Calculated properties

At the transition-state theory on r2SCAN+rVV10 (no better than guessing on published processes) level, the initial uptake of bis(acetylacetonato)dicarbonylruthenium with no inhibitor on Co(0001) (clean) vs. a-SiO₂ (4.1 OH nm⁻²) (precursor at 10 Pa) (remark: this method missed its lab check on sticking probabilities; first steps on ideal surfaces, not a film's selectivity; one patch of a glass that a learned potential made; the limits are for a further step that takes 1 s or no time; the slab has a lower form; this approach missed its lab check on selectivity; uptake on Co(0001) may be too high; uptake on SiO2 is rough) shows a lower bound on the uptake rate on Co(0001) relative to that on SiO₂ at 150 °C, as log10 of 5.9 and an upper limit of log10(R_Co(0001)/R_SiO₂) for uptake at 150 °C of 11.0.